We ran r2SCAN+D3(BJ) on COTe in No. 160 (+1% uniaxial strain along [11-20]) and found that its E(ε) − E(0) is 0.068 meV atom⁻¹ and its longitudinal stress in uniaxial tension (+) or compression (−) is 0.079 GPa. We ran DFT (r2SCAN) on Os4Rh5 in I4/mmm and found that its volume is 14 Å^3/atom. When CGeSi3 in No. 12 (at 4 GPa) is calculated with GFN1-xTB (tight binding), the volume is 17 Å^3/atom. We ran DD-r2SCANH on InSiO3 in No. 162 and found that its computed minimum direct band gap is 4.619 eV. We ran r2SCAN+rVV10 on WMo2Te6 (tungsten molybdenum telluride) in No. 12 (+2.4% biaxial strain in the (001) plane) and found that its E(ε) − E(0) is 6.489 meV atom⁻¹ and its ⟨σ∥⟩ (tension positive) is 1.582 GPa. We ran TPSS on intermetallic Sr2PtAl in No. 160 (+2.4% biaxial strain in the (0001) plane) and found that its DOS near EF (about ±0.2 eV) is 0.852 states/eV per atom and its mean magnitude of the group velocity on the Fermi surface is 4.194 10⁵ m/s. We ran rev-vdW-DF2 on Zn2In2S5 in R3m (-1.5% biaxial strain in the (11-20) plane) and found that its E(ε) − E(0) is 3.182 meV atom⁻¹ and its ⟨σ∥⟩ (tension positive) is -1.426 GPa. We ran DFT (PBEsol) on Pd7Al in I4/mmm (+1.6% biaxial strain in the (001) plane) and found that its DOS near EF (about ±0.2 eV) is 1.152 states/eV per atom and its ⟨σ∥⟩ (tension positive) is 2.231 GPa. When La2GaTe (lanthanum gallium telluride) in No. 63 is calculated with PET-MAD-S 1.6 (machine-learned potential), the K0 is 50 GPa. We ran DFT (PBEsol) on In5As3S3 in No. 25 and found that its formation enthalpy is -0.3 eV per atom. We ran DFT (LDA) on AgAuGa2Se4 (silver gold gallium selenide) in No. 82 and found that its computed band-gap energy is 0.0 eV. We ran rSCAN on germanium diphosphide in No. 205 and found that its formation enthalpy is 0.1 eV per atom.